The reaction O-H* + SiMe3(OMe) → O-SiMe3* + MeOH (first ligand exchange) on OH-terminated amorphous SiO₂ (4.1 OH/nm²) (1.45 nm² surface cell) was studied in RPBE//r2SCAN+rVV10 (remark: r2SCAN+rVV10 missed its lab check on barriers; one patch of a glass that a learned potential made), where its activation barrier from the adsorbed state equals 1.34 eV, its transition-state energy relative to the separated reactants equals 1.44 eV, its reverse barrier from the adsorbed products equals 1.38 eV and its energetic span of the reaction path, desorption included (largest rise from any state to a later one) equals 1.44 eV.
The etch step (*Si)(*SiH)2SiF + H2O(g) → (*SiH)2SiF(OH) + *SiH (H2O breaking the Si-Si back bond) on hydrogen-terminated silicon (110) with one Si-H bond per top-layer atom (1.25 nm² surface cell) was studied in rev-vdW-DF2//r2SCAN+rVV10 (remark: r2SCAN+rVV10 missed its lab check on barriers; a higher saddle may lie on the way), where its energy barrier from the adsorbed reactants to the transition state equals 1.24 eV, its transition-state energy relative to the separated reactants equals 1.02 eV and its ΔE‡_rev equals 1.52 eV.